Within SevenNet-0 (machine-learned potential), the neutral Se vacancy in NbZrSe2Te2 (space group P2/m) (supercell size: 24 atoms, reference: pure elements) (remark: doubtful: it includes the strain energy of another functional's geometry) is found to have a defect formation enthalpy ΔHf of 1.98 eV.

The (010) surface of BaRu2Ge2 (space group Fddd) (10.5 Å film) was studied in GAM, where its computed band gap equals 0.00 eV.

The neutral Ga vacancy (4-fold site) in Al4Ga3ZnCa2 (space group P-4m2) (calculated in a cell of 30 atoms) was studied in r2SCAN, where its mean radial shift ⟨Δr⟩ of the defect's first neighbours (negative if inward) equals -0.586 angstrom and its maximum change in position of a host atom equals 0.592 angstrom.

Within HSE06, NiRb2As2 (100) (space group Cmcm) (film thickness 13.5 Å) is found to have a computed band gap of 0.69 eV.